Calculated properties

According to RPBE//r²SCAN+rVV10, the etch step (*O)3SnF + HF(g) → (*O)2SnF2···*OH (HF adding across the Sn-O back bond; Sn in place of the reacting Si atom) on single-silanol-terminated (101) surface of α-cristobalite SiO2 with a hydroxyl density of 4.9 nm⁻² (supercell cross-section 1.63 nm²) (remark: not checked against measurements) has a reaction energy (from the separated reactants to the product) of -0.38 eV.

At the rev-vdW-DF2 level, CH2(a) → CH(a) + H(a) on the Pt(111) facet (remark: not checked against measurements) shows a reaction energy (each species adsorbed separately) of -0.62 eV.

According to ωB97M-V//r²SCAN+rVV10, the reaction [C2H5O]* + MoO2Cl2 → Cl* + [C2H5O]MoO2Cl at a full inhibitor layer of ethanol (bound by EtOH + OH* → C2H5O* + H2O; 4.1 per nm²) on amorphous TiO2 with 4.1 OH/nm² (simulation cell cross-section 1.46 nm²) (remark: not checked against measurements; in the adsorbed product the ligand only bridges to the surface; one patch of a glass that a learned potential made) has a reaction energy (from the separated reactants to the adsorbed products) of -0.94 eV.

According to RPBE//r²SCAN+rVV10, the etch step *AlCl + *Cl → AlCl2(g) (the Al is an adatom, and takes Cl from the terrace) on RuAl(110) with 6.0 Cl per nm² on its terrace (1.00 nm² cell) (remark: not checked against measurements; its electronic state is in doubt; r2SCAN+rVV10's magnetism here may be an artefact; the open-shell product is less sure) has a reaction energy (to the separated products) of 2.51 eV and a desorption energy of the gaseous product of 2.53 eV.

According to optB88-vdW//r²SCAN+rVV10, the reaction Ru(tmm)(CO)3 → Ru(tmm)(CO)2* + CO* (Ru(tmm)(CO)3 = tricarbonyl(trimethylenemethane)ruthenium) at a full inhibitor layer of ethanol (bound by EtOH → C2H5O* + ½ H2; 5.7 per nm²), less one molecule per cell, on clean Ru(0001) surface (simulation cell cross-section 1.57 nm²) (remark: not checked against measurements; the inhibitors move aside, over an unknown barrier) has a reaction energy (from the separated reactants to the adsorbed products) of -1.30 eV.

According to optB88-vdW//rev-vdW-DF2, the reaction NO* → N* + O* on Mo/N-terminated β-Mo2N(001) (remark: not checked against measurements) has a reaction energy (each species adsorbed separately) of -1.84 eV.

At the r²SCAN+rVV10 level, the reaction [C4H11O3Si]H* + HfCl4 → [C4H11O3Si]HfCl3* + HCl at a full inhibitor layer of butyltrihydroxysilane (bound by Si(nBu)(OH)3 → SiC4H11O3* + ½ H2; 5.4 per nm²) on bare W(110) (1.48 nm² cell) (remark: not checked against measurements; a product has no bond to the surface, and might desorb; the separated products may be too high) shows a reaction energy (from the separated reactants to the separated products) of 1.15 eV.

According to rev-vdW-DF2//r²SCAN+rVV10, the reaction O-H* + Hf(NMe2)4 → O-Hf(NMe2)3* + HNMe2 (first ligand exchange) on 4H-SiC(0001), with one OH on each top Si atom (periodic surface cell, 0.98 nm²) (remark: not checked against measurements; on the hexagonally stacked one of this polytype's two terraces; other bonds change too) has a reaction energy (from the separated reactants to the separated products) of -2.12 eV and a reaction energy (from the separated reactants to the adsorbed products, before desorption) of -1.57 eV.

At the rev-vdW-DF2 level, CH3CH2NHCH3(a) → CH3NHCH2CH2(a) + H(a) on the Ni(111) facet (remark: not checked against measurements) shows a reaction energy (each species adsorbed separately) of 0.06 eV.

According to r²SCAN+rVV10, the etch step *MoF2 + *F → MoF3(g) (the Mo is an adatom, and takes F from the terrace) on Mo(110) with 0.9 F per nm² on its terrace (1.12 nm² cell) (remark: not checked against measurements; the open-shell product is less sure) has a reaction energy (to the separated products) of 4.75 eV and a desorption energy of the gaseous product (from its lowest adsorbed form found) of 4.25 eV.

At the HSE06-D3(BJ)//r²SCAN+rVV10 level, the reaction HexSH → C6H13S* + H* (by S-H scission, opening one of the surface's Si-N bonds; HexSH = hexanethiol) on amorphous Si3N4 with 4.3 NH2 and 4.3 NH per nm² (1.16 nm² cell) (remark: not checked against measurements; its edge-sharing tetrahedra may be unusually reactive; one patch of a glass that a learned potential made; the slab has a lower form) shows a reaction energy (from the separated reactants to the adsorbed products) of -1.00 eV.

According to rev-vdW-DF2, cyclo[CH(SiCl3)CHCHCHCH]* → cyclo[CH(SiCl2)CHCHCHCH]* + Cl* on the Sc/Si-terminated ScSi(010) surface (axes c < a < b) (remark: not checked against measurements; the program warned about an electronic state) has a reaction energy (each species adsorbed separately) of -2.35 eV.

According to PBE0-D3(BJ) on r²SCAN+rVV10 geometries, the reaction Si-O + H2 → Si-H + H-O of one molecule with one Si-O bond in amorphous SiO2 with one OH group per six Si atoms (Si36O75H6 model) (local geometry of one site selected for a low transition state: Si–O 1.64 Å, Si–O–Si 120°, 4 O nearest neighbours at the attacked Si, 2 Si at the leaving O) (remark: the same calculation in r2SCAN+rVV10 missed its lab check on reaction energies; the glass is a bond-switching model) has a reaction energy (from the free gas and the empty glass, negative if favourable) of 0.66 eV.

At the r²SCAN+rVV10 level, the reaction Si-N + HF → Si-F + H-N of one molecule with one Si-N bond in Si52N56H16 model of Si-rich a-SiN:H with 13% hydrogen content (at one 1.79 Å bond picked for a low product, with the attacked Si bonded to 3 N and 1 Si, and the leaving N to 3 Si at angles of 111° and 128° to the bond) (remark: this method missed its lab check on reaction energies; the glass is a bond-switching model) shows a reaction energy (from the free gas and the empty glass, negative if favourable) of -1.91 eV.

According to ωB97M-V//r²SCAN+rVV10, the reaction O-H* + Hf(MeCp)2Me2 → O-Hf(MeCp)Me2* + MeCpH (Hf(MeCp)2Me2 = dimethylbis(methylcyclopentadienyl)hafnium) at a full inhibitor layer of butanethiol (bound by BuSH + OH* → C4H9S* + H2O; 3.3 per nm²), less one molecule per cell, on amorphous HfO2 with 6.7 OH/nm² (simulation cell cross-section 1.19 nm²) (remark: not checked against measurements; one patch of a glass that a learned potential made; the separated products may be too high) has a reaction energy (from the separated reactants to the separated products) of -0.42 eV.

According to r²SCAN+rVV10//rev-vdW-DF2, the reaction COOH* → CO2* + H* on Co(0001) (remark: not checked against measurements) has a reaction energy (each species adsorbed separately) of -0.12 eV.

At the r²SCAN+rVV10//rev-vdW-DF2 level, the reaction SiClF* → SiCl* + F* on Si-terminated NiSi2(111) (remark: not checked against measurements) shows a reaction energy (each species adsorbed separately) of -0.21 eV.

At the r²SCAN on r²SCAN+rVV10 geometries level, the reaction Si-C + H2 → Si-H + H-C of one molecule with one Si-C bond in hydrogenated amorphous SiCN with 39 atomic percent hydrogen (simulated as Si36N22C28H54) (one typical site, d(Si–C) = 1.85 Å, ∠Si–C–X = 106°, 110° and 116° to this bond, attacked Si coordination 1 H + 1 N + 2 C, leaving C coordination 1 H + 3 Si) (remark: the same calculation in r2SCAN+rVV10 missed its lab check on reaction energies; the glass is a bond-switching model) shows a reaction energy (from the free gas and the empty glass, negative if favourable) of 1.64 eV.

According to r²SCAN+rVV10, the reaction Si-C + H2 → Si-H + H-C of one molecule with one Si-C bond in amorphous SiBCN (hydrogen content 8 at.%, cell composition Si28B24N54C8H10) (minimum encountered when sampling such bonds) (remark: this method missed its lab check on reaction energies; the glass is a bond-switching model; this glass's gap and easiest reactions may be those of defects; the attacked bond doesn't fully break) has a reaction energy (from the free gas and the empty glass, negative if favourable) of -2.02 eV.

According to optB88-vdW//rev-vdW-DF2, the reaction Al(CH3)3I* → Al(CH3)3* + I* on Cu(111) (remark: this method puts whole depositions too far uphill; an adsorbate has partly split) has a reaction energy (each species adsorbed separately) of -0.22 eV.

According to RPBE//rev-vdW-DF2, dissociation of adsorbed CHCCHC into CHCCC* and H* on Al-terminated θ-CuAl2(001) (remark: not checked against measurements; the surface itself rearranges) has a reaction energy (each species adsorbed separately) of 0.16 eV.

According to rev-vdW-DF2 on r²SCAN+rVV10 geometries, the reaction Hf-O + H2O → Hf-OH + H-O of one molecule with one Hf-O bond in a-Hf2Si2O5N2 (for one 1.96 Å Hf–O bond selected for low product energy, attacked Hf coordinated by 6 O, leaving O by 2 Hf, Hf–O–Hf angle 147°) (remark: the same calculation in r2SCAN+rVV10 missed its lab check on reaction energies; a learned potential made the glass; other bonds change too; the search is unsure in glasses with a metal; the attacked bond doesn't fully break) has a reaction energy (from the free gas and the empty glass, negative if favourable) of -2.25 eV.

According to optB88-vdW//rev-vdW-DF2, the reaction Si2* → 2 Si* on Si-terminated TaSi2(10-12) (remark: not checked against measurements; the surface itself rearranges) has a reaction energy (each species adsorbed separately) of 0.29 eV.

At the RPBE//rev-vdW-DF2 level, the SiCl2F(a) → SiClF(a) + Cl(a) step on the C49-TiSi2(021) slab terminated by Si (bulk cell with a < c < b) (remark: not checked against measurements) shows a reaction energy (each species adsorbed separately) of -0.40 eV.

According to rev-vdW-DF2, dissociation of adsorbed COOH into adsorbed CO2 and an adsorbed H atom on Ni-terminated δ-Ni2Si(100) (axes b < a < c) (remark: not checked against measurements) has a reaction energy (each species adsorbed separately) of 0.06 eV.

According to RPBE//rev-vdW-DF2, the reaction Ta(N(CH3)2)4(NH2)* → Ta(N(CH3)2)4(NH)* + H* on N-terminated ε-TaN(10-11) (remark: this method puts whole depositions too far uphill) has a reaction energy (each species adsorbed separately) of -1.42 eV.

According to RPBE//rev-vdW-DF2, loss of one H atom from adsorbed CH3CHCH to the surface, forming CH3CCH* and H*, on Al-terminated Al3Ti(110) (remark: not checked against measurements) has a reaction energy (each species adsorbed separately) of 0.30 eV.

At the r²SCAN+rVV10 level, the reaction NH2* + aniline → NHPh* + NH3 on amorphous Si2N2O with 1.7 NH2, 3.4 OH and 3.4 NH per nm² (1.18 nm² cell) (remark: not checked against measurements; its edge-sharing tetrahedra may be unusually reactive; one patch of a glass that a learned potential made; the slab has a lower form) shows a reaction energy (from the separated reactants to the adsorbed products) of -0.63 eV, a reaction energy (from the separated reactants to the separated products) of -0.23 eV and a desorption energy of the gaseous product of 0.40 eV.

At the r²SCAN+rVV10 level, the reaction MoCl5 → MoCl4* + Cl* at a full inhibitor layer of butylphosphonic acid (bound by BuPO3H2 + OH* → PC4H10O3* + H2O; 1.4 per nm²), less one molecule per cell, on amorphous WO3 with an OH density of 4.1 nm⁻², as a model of native W oxide (simulation cell cross-section 1.46 nm²) (remark: not checked against measurements; one patch of a glass that a learned potential made) shows a reaction energy (from the separated reactants to the adsorbed products) of -1.04 eV.

According to rev-vdW-DF2, the reaction Al(CH3)2Cl* + TiCl4* → Al(CH3)2Cl2* + TiCl3* on Al-terminated γ-TiAl(110) (remark: this method puts whole depositions too far uphill) has a reaction energy (each species adsorbed separately) of 0.50 eV.

At the rev-vdW-DF2 level, the elementary step H2(ads) + F(ads) → HF(ads) + H(ads) on Rh(111) (remark: not checked against measurements) shows a reaction energy (each species adsorbed separately) of -0.36 eV.

According to optB88-vdW//rev-vdW-DF2, the reaction chain-C6* → CCCC* + C2* on Si-terminated PtSi(011) (axes b < a < c) (chain-C6: a chain of bare carbon atoms) (remark: not checked against measurements) has a reaction energy (each species adsorbed separately) of 0.94 eV.